First-principles data

At the r²SCAN+rVV10 with HSE06 band edges level, tetragonal Ni2B(101) deposited on cubic BaO(100) (remark: this method failed a lab check: a barrier's change between two metals on one substrate) shows an electron barrier of 1.14 eV and a hole barrier of 2.08 eV.
At the r²SCAN+rVV10 with HSE06 band edges level, cubic LaZn(110) deposited on rhombohedral GeTe(11-20) (remark: this method failed a lab check: a barrier's change between two metals on one substrate) shows an electron barrier of 0.37 eV.
According to r²SCAN+rVV10 with HSE06 band edges, tetragonal CuMnAs(001) deposited on cubic LaAlO3(100) (remark: this method failed a lab check: a barrier's change between two metals on one substrate) has an electron barrier of 1.39 eV and a hole barrier of 3.48 eV.
At the r²SCAN+rVV10 with HSE06 band edges level, the interface between Pb(111) and layered boron nitride-structured BN(0001) shows an electron barrier of 2.51 eV.
According to r²SCAN with hybrid band edges, the interface between a-Hf0.9La0.1O1.95 and Si3Ge (remark: a learned potential made the glass; this method failed its lab check) has an electron barrier of 1.855 eV and a hole barrier of 3.307 eV.
At the r²SCAN+rVV10 with HSE06 band edges level, the Ir(110)–WSSe monolayer (S side down) interface (remark: this method failed a lab check: a barrier's change between two contacts, against spectra) shows an electron barrier of 0.784 eV and a hole barrier of 1.146 eV.
At the r²SCAN+rVV10 with HSE06 band edges level, Pnma PtSi(100) on F-43m GaP(110) (remark: this method failed a lab check: a barrier's change between two metals on one substrate) shows an electron barrier of 1.24 eV and a hole barrier of 0.97 eV.
According to r²SCAN with HSE06 band edges, W5Si3 on 3C-SiC(110) (remark: this method failed its lab check) has an electron barrier of 0.59 eV and a hole barrier of 1.63 eV.